Simulation summary

We ran r2SCAN on Ga on Al's site next to Si on Al's site in α-Al2O3 (R-3c) (charge -1, C3 symmetry, atom: the defect's Si, with 6 O as neighbours) and found that its single-atom (Einstein) wavenumber (stiffest axis, with all other atoms held) is 525 cm-1, its single-atom (Einstein) wavenumber (middle axis, with all other atoms held) is 524 cm-1 and its single-atom (Einstein) wavenumber (softest axis, with all other atoms held) is 474 cm-1. When B on Al's site next to Hf on Al's site in wurtzite AlN (P63mc) (charge -1, C1 symmetry, atom: the defect's B, with 3 N, 1 Al and 1 Hf as neighbours) is calculated with RPBE at r²SCAN's lattice (remark: the ground state's spin is unsure), the single-atom (Einstein) wavenumber (stiffest axis, with all other atoms held) is 694 cm-1. When S_C-Ti_Si in 4H-SiC (P6₃mc) (4H polytype, charge +1, Cs but nearly C3v symmetry, atom: the defect's S, with 3 Si and 1 Ti as neighbours) is calculated with r2SCAN, the single-atom (Einstein) wavenumber (stiffest axis, with all other atoms held) is 407 cm-1, the single-atom (Einstein) wavenumber (middle axis, with all other atoms held) is 400 cm-1 and the single-atom (Einstein) wavenumber (softest axis, with all other atoms held) is 386 cm-1. We ran HSE06 at r²SCAN's lattice on the point defect N_O in β-Ga₂O₃ (C2/m) (charge 0, at a 3-fold site of O, Cs symmetry, atom: the defect's N, with 3 Ga as neighbours) and found that its single-atom (Einstein) wavenumber (stiffest axis, with all other atoms held) is 706 cm-1. When P_N-Fᵢ in GaN (charge +1, Cs symmetry, atom: the defect's F, with 1 P and 1 Ga as neighbours) is calculated with r2SCAN, the single-atom (Einstein) wavenumber (stiffest axis, with all other atoms held) is 640 cm-1, the single-atom (Einstein) wavenumber (middle axis, with all other atoms held) is 322 cm-1 and the single-atom (Einstein) wavenumber (softest axis, with all other atoms held) is 265 cm-1. We ran r2SCAN on C_As-Hᵢ in AlAs (charge -2, C2v symmetry, atom: the defect's H, with 2 Al as neighbours) and found that its single-atom (Einstein) wavenumber (stiffest axis, with all other atoms held) is 1280 cm-1, its single-atom (Einstein) wavenumber (middle axis, with all other atoms held) is 1219 cm-1 and its single-atom (Einstein) wavenumber (softest axis, with all other atoms held) is 792 cm-1. When Al_Ti-Hᵢ in tetragonal SrTiO₃ (charge 0, C1 but nearly Cs symmetry, atom: the defect's H, with 1 O, 1 Ti and 2 Sr as neighbours) is calculated with r2SCAN (remark: the perfect host has unstable modes in r2SCAN), the single-atom (Einstein) wavenumber (stiffest axis, with all other atoms held) is 3489 cm-1, the single-atom (Einstein) wavenumber (middle axis, with all other atoms held) is 963 cm-1 and the single-atom (Einstein) wavenumber (softest axis, with all other atoms held) is 785 cm-1. When Hᵢ-Hᵢ in ZnSe (charge 0, D2d symmetry, atom: the other of the defect's two H, with 1 H as neighbours) is calculated with r2SCAN, the single-atom (Einstein) wavenumber (stiffest axis, with all other atoms held) is 3030 cm-1, the single-atom (Einstein) wavenumber (middle axis, with all other atoms held) is 593 cm-1 and the single-atom (Einstein) wavenumber (softest axis, with all other atoms held) is 348 cm-1. We ran HSE06 at r²SCAN's lattice on O_N-O_N in cubic BN (charge 0, Cs symmetry, atom: the defect's O with the shorter distance to its nearest B, with 3 B as neighbours) and found that its single-atom (Einstein) wavenumber (stiffest axis, with all other atoms held) is 865 cm-1. When S_O-Sc_Hf in monoclinic HfO₂ (P2₁/c) (charge +3, at a 3-fold site of O, C1 symmetry, atom: the defect's S, with 2 O, 1 Sc and 4 Hf as neighbours) is calculated with PBEsol at r²SCAN's lattice, the single-atom (Einstein) wavenumber (stiffest axis, with all other atoms held) is 469 cm-1. We ran PBEsol at r²SCAN's lattice on S on N's site in β-Si3N4 (P63/m) (charge -3, C1 but nearly Cs symmetry, atom: the defect's S, with 2 Si and 1 N as neighbours) and found that its single-atom (Einstein) wavenumber (stiffest axis, with all other atoms held) is 391 cm-1.